Task: estimate the PBE0-D3(BJ)//ωB97X-D3(BJ) result for the gas-phase ion-pair formation e⁻ + ZrHCl3 → ZrCl3⁺ + H⁻ + e⁻ (remark: not checked against measurements).
Answer: thermochemical reaction threshold ΔE(0 K) 10.03 eV

Task: estimate the optB88-vdW//rev-vdW-DF2 result for CH2C(CH)OH* on Ir(111) (remark: the same calculation in rev-vdW-DF2 missed its lab check).
Answer: formation energy taking CH4(g), H2O(g) and H2(g) as reference states 2.56 eV

Task: estimate the r²SCAN-D4//ωB97X-D3(BJ) result for the gas-phase dissociative electron attachment e⁻ + HfI4 → HfI3⁻ + I (remark: not checked against measurements; a ground state's spin is unsure).
Answer: thermochemical reaction threshold ΔE(0 K) 2.29 eV

Task: estimate the scalar-relativistic r²SCAN result for a neutral O atom interacting with a neutral Re atom in vacuum (most stable electronic state found).
Answer: energy of the HOMO with the atoms 1.1 Å apart -4.62 eV, energy of the HOMO with the atoms 1.2 Å apart -4.87 eV, energy of the HOMO with the atoms 1.3 Å apart -5.01 eV, energy of the HOMO with the atoms 1.4 Å apart -5.10 eV and energy of the HOMO with the atoms 1.5 Å apart -5.21 eV

Q: What does a collision-limit estimate on r²SCAN-D4//PBE0-D3(BJ) give for the gas-phase reaction Sn(SiH3)Cl3 → Sn(SiH3)Cl2 + Cl (remark: not checked against measurements)?
A: The log10 of the upper limit to the high-pressure-limit rate constant (s⁻¹) at 200 °C is -21.5, the log10 of the upper limit to the high-pressure-limit rate constant (s⁻¹) at 300 °C is -14.7 and the log10 of the upper limit to the high-pressure-limit rate constant (s⁻¹) at 400 °C is -9.9.

Q: What does r²SCAN+rVV10 give for MoO2Cl2 adsorbed on a full inhibitor layer of benzotriazole (bound by benzotriazole + OH* → C6H4N3* + H2O; 2.1 per nm²) on amorphous SiO2 film surface with an areal OH density of 4.1/nm² (1.45 nm² periodic slab model) (remark: one patch of a glass that a learned potential made; the slab has a lower form)?
A: The shortest distance from the molecule's Mo to an inhibitor's N is 2.18 Å, the shortest O–Si distance between the molecule and the surface (O in the molecule, Si in the surface) is 1.85 Å, the Mo height of the precursor above the pristine layer's top heavy atom is -1.9 Å and the Q_Bader(adsorbate) is -0.22 e.

Q: What does HSE06 on r²SCAN geometries give for an O atom (bonded to 2 In and 2 Ga; 3.63 Å from the defect) at an O vacancy holding one H (charge +1; as H on metal; the missing O was bonded to 1 In and 3 Ga; nearest metals Ga at 2.0 Å, In at 2.3 Å, Ga at 2.4 Å, Ga at 2.9 Å and In at 3.6 Å) in amorphous In-Ga oxide (In:Ga = 1:5) (remark: such values missed their lab check; a learned potential made the glass)?
A: The electric quadrupole coupling constant C_Q of the O-17 nucleus is 3.87 MHz.

Task: estimate the DLPNO-CCSD(T)/CBS//B3LYP-D4 plus ωB97M-V/SMD solvation result for the cleavage of the Ge–Si bond by aqueous F⁻ in the Ge(SiH3)(OH)2-SiH3 cluster model of SiGe (microsolvated by 3 extra waters, 1 mol/L etchant, associative route) (remark: this method missed its lab check).
Answer: G(reactant complex) − G(separated reactants) at 25 °C 28.6 kJ mol⁻¹, free energy of the Ge–F bond-forming transition state TS1 relative to the isolated reactants at 25 °C 53.7 kJ mol⁻¹, Gibbs energy change from the separated reactants to the first intermediate (adduct) at 25 °C 48.5 kJ mol⁻¹, ΔG‡(TS2) with respect to the separated reactants for Ge–Si bond scission at 25 °C 134.3 kJ mol⁻¹, Gibbs energy of the 2nd intermediate with respect to the infinitely separated reactants at 25 °C (bond ruptured, new group attached to the centre) 125.6 kJ mol⁻¹ and TS3 free energy referenced to the free reactants (H transfer, 25 °C) 132.2 kJ mol⁻¹

Q: What does r²SCAN-D4/SMD//B3LYP-D4 with no outer waters give for the aqueous conversion of [Zn(S2O3)(H2O)5] (octahedral, singlet, ligand bound by 1 S) to [Zn(S2O3)(H2O)3] (tetrahedral, singlet, ligand bound by 1 S) (balanced by liquid water; ligand, in any protonation state: thiosulfate) (remark: not checked against measurements)?
A: The standard Gibbs free energy change at 25 °C is 8.1 kJ mol⁻¹.

Q: What does CCSD(T)//ωB97X-D3(BJ) give for the gas-phase electron-impact dissociative ionization e + SiH2Cl2 → SiHCl2⁺ + H + 2e (remark: not checked against measurements)?
A: The thermochemical reaction threshold ΔE(0 K) is 11.69 eV.

Q: What does ωB97M-V//r²SCAN+rVV10 give for the reaction Hf(HCOO)2* + 2 Cl* → Hf vacancy + HfCl2(HCOO)2(g) at a top Hf atom (originally bonded to 4 O and 3 Cl) on chlorinated monoclinic HfO2(-111) surface at a Cl coverage of 9.2 nm⁻² (in-plane supercell area: 1.31 nm2) (remark: not checked against measurements; includes the strain of a crowded layer; may include a rearrangement of the surface)?
A: The energy to desorb the etch product is 3.43 eV.

Q: What does r²SCAN+rVV10//rev-vdW-DF2 give for the reaction MoO2(CH3C(O)CHC(CH2)O)(acac)* → MoO2(acac)* + CH3C(O)CHC(CH2)O* on Mo(111) (acac: acetylacetonate) (remark: the same calculation in rev-vdW-DF2 missed its lab check)?
A: The Ea from the adsorbed reactant is 0.62 eV.